formula; system; method; remark; XPS chemical shift of Al 2p3/2 from the substrate component [eV]
clean α-Al2O3(0001) surface; "Al atom (in CH3Al; bonded to C, and to 3 O of the surface) of reacted AlHMe2 (split into CH3Al (on O), H (on Al) and CH3 (on Al)), surface concentration Γ = 0.73 nm⁻²"; PBEsol ΔSCF on r²SCAN+rVV10 geometries; "its lab check passed, but had no case like this; other products may be lower"; 0.28